When a Ga atom (with a share of the trapped electrons; neighbours O at 1.89, 1.89 and 2.02 Å; nearest metal Zn at 2.38 Å; 1.96 Å from the defect) at an O vacancy (charge 0; the missing O was bonded to 1 In, 1 Ga and 2 Zn; nearest metals Zn at 1.5 Å, Ga at 2.0 Å, Zn at 2.3 Å, In at 2.9 Å and Ga at 3.3 Å) in amorphous InGaZnO4 is calculated with LAK on r2SCAN geometries (remark: such values missed their lab check; a learned potential made the glass; the sign means little, as η is near 1), the quadrupole interaction constant C_Q of the ⁷¹Ga nucleus is -28.9 MHz and the quadrupole asymmetry parameter η is 0.94.